Crystal  Space group  System  Method  Remark  Result
ordered K1.5Rb1.5H2F  C2, No. 5  -  DFT-PBEsol  -  hole effective mass m_h* harmonically averaged over directions 1.376 mₑ
CsPH  C2/m, No. 12  -  SCAN  -  hole effective mass m_h* harmonically averaged over directions 0.627 mₑ
Mg2GeO4  I-42d, No. 122  lattice fixed to that of Mg2SiO4  DFT-PBEsol  doubtful  hole effective mass m_h* harmonically averaged over directions 4.202 mₑ
La2S2HF  Ama2, No. 40  -  DFT-r2SCAN  -  hole effective mass m_h* harmonically averaged over directions 1.220 mₑ; E − E(P-6m2 ordering) 0.337 meV per atom
TiSOCl6  P-1, No. 2  -  SOGGA11  -  hole effective mass m_h* harmonically averaged over directions 3.083 mₑ
BaMgAg2As2O8  P-3  -  LAK  doubtful  hole effective mass m_h* harmonically averaged over directions 1.937 mₑ
As2STe2  R-3m, No. 166  -  rev-vdW-DF2  doubtful  hole effective mass m_h* harmonically averaged over directions 0.361 mₑ
Ga2SSeTe  Pm, No. 6  -  DFT (LDA)  doubtful  hole effective mass m_h* harmonically averaged over directions 0.584 mₑ